Calculated properties

[r2SCAN+rVV10] hydroxylated anatase TiO2(001), with 4.7 terminal OH per nm², reaction O-H* + TiCl4 → O-TiCl3* + HCl (first ligand exchange), 1.28 nm² cell (remark: not checked against measurements): reaction energy at the most stable site found, from separated reactants to separated products = -0.48 eV
[optB88-vdW//r2SCAN+rVV10] clean Cu(111) surface, reaction Ta(NMe2)5 → Ta(NMe2)4* + NMe2* (Ta(NMe2)5 = pentakis(dimethylamido)tantalum) at a full inhibitor layer of butanethiol (bound by BuSH → C4H9S* + ½ H2; 6.1 per nm²), less one molecule per cell,, 1.48 nm² supercell (remark: not checked against measurements; a product has no bond to the surface, and might desorb; a surface atom is drawn up, over an unknown barrier): energy of the adsorbed products relative to the separated reactants = 1.29 eV